Computed values

Ba5Au2O8 (space group I4/mmm, #139), Co atom occupying an Au lattice site (CoAu), 1 in 4 | GGA-PBEsol | total magnetic moment per cell 2 Bohr magnetons | maximum site-projected spin moment 1.522 Bohr magnetons
Sr2CaMoN4 (space group Pmn2_1, #31), neutral Ca monovacancy (VCa), 32-atom cell | r2SCAN+rVV10 | total magnetic moment per cell 2 Bohr magnetons | maximum site-projected spin moment 0.362 Bohr magnetons